Simulation summary

According to rev-vdW-DF2, a two-dimensional structure of PbBr₂ [P6₃mc] (2-layer) has an ionisation energy of 7.1 eV.
At the WC level, the (110) surface of TiPdSi [F-43m] (6.2 Å film) shows a WF of 3.9 eV.
At the LDA level, Cu₂Al₅ [P1̄] shows a V/N of 14 Å3/atom.
At the PBE+D4 level, a neutral B interstitial in CuAl7 [Pmmm] (32-atom cell) (remark: doubtful) shows a DOS within ~0.4 eV of EF of 0.356 states/eV per atom.
According to r²SCAN, MnCu₂(0001) surface [P3̄m1] (6.2 Å thick film) (remark: doubtful) has a theoretical band gap of 0.0 eV.
At the GGA-PBE level, NiAs-type CrSb(101̄0) surface (3.4 Å thick film) shows a magnetic moment per atom of 1.6 Bohr magnetons per atom.
According to GGA-PBEsol, a (010) thin film of PbBi (around 13 Å in thickness, indices relative to the ordered structure's axes) has a WF of 4.0 eV.
At the GGA-PBE level, W₃MoSi₈ [Pmmm] shows a lattice parameter a of 3.227 Å, a unit-cell edge length b of 6.458 Å and a unit-cell parameter c of 7.875 Å.
According to r²SCAN, CsCl-type YIr(110) surface (4.8 Å thick film) (remark: doubtful) has a DOS within ~0.2 eV of EF of 0.369 states/eV per atom.
At the GGA-PBE level, Ag_Si (site 4 of 4) in SiO₂ [P1] (on 1 of 8 sublattice sites) shows a lattice parameter a of 5.195 Å, a unit-cell edge length b of 7.002 Å, a unit-cell parameter c of 7.002 Å, a mean distance between the dopant and its 4 nearest neighbours of 2.036 Å and a relative change in volume per atom of -2.271 %.
At the GGA-PBEsol level, Li₂CdSnGe₂(112̄0) surface [R3m] (4.5 Å thick film) shows an E_surf of 0.6 J/m².
According to r²SCAN, WMo₅(100) surface [P2/m] (10.8 Å thick film) has a WF of 4.0 eV.
At the rev-vdW-DF2 level, Ge4S2TeSe [Pc] shows a mean nearest-neighbour (NN) distance of selenium for a coordination number of 3 of 2.586 Å and a mean nearest-neighbour (NN) distance of tellurium for a coordination number of 3 of 2.756 Å.
At the r2SCAN+D3(BJ) level, Sb₄S₃Se₃ [Pm] shows a lattice parameter a of 11.33 Å, a unit-cell edge length b of 3.912 Å and a unit-cell parameter c of 11.77 Å.
At the GGA-PBEsol level, Si_Sb (5-fold site) in CuZr₂Sb₃ [P4̄m2] (with 16.7% silicon) shows a DOS within ~0.4 eV of EF of 0.552 states/eV per atom.
According to LDA, a neutral Mo vacancy (site 1 of 2) in δ-MoN [P63mc] (32-atom cell, N-rich) (remark: doubtful: it includes the strain energy of another functional's geometry) has an E_form of 0.0 eV.
According to AM05, L12 PdNi₃(111) surface (8.4 Å thick film) has a WF of 4.8 eV.
At the LAK level, neutral Tiᵢ in TiTaSi₂ [R3̄m] (28-atom host supercell) shows a DOS within ~0.4 eV of EF of 0.533 states/eV per atom.
According to r²SCAN, Hf_Sn in Heusler LiAg₂Sn (on 1 of 8 sublattice sites) has a DOS within ~0.4 eV of EF of 0.276 states/eV per atom.
According to HSE06+D3(BJ), Al₂NP(112̄0) surface [R3m] (6.9 Å thick film) has an electron affinity of 3.5 eV.
At the GGA-PBE level, Cd2SeS [P4/mmm] shows an elastic Debye temperature θD of 262.4 K.
At the vdW-DF-cx level, a two-dimensional structure of WSSe [P3̄m1] (3-layer) (remark: doubtful) shows an electron affinity of 4.4 eV.
According to PBE+D3(BJ), MgZnI₄ [P2/m] has a mean interlayer d-spacing of 6.763 Å.
According to GGA-PBE, NiAgIn₄(100) surface [I422] (6.8 Å thick film) has a WF of 4.1 eV.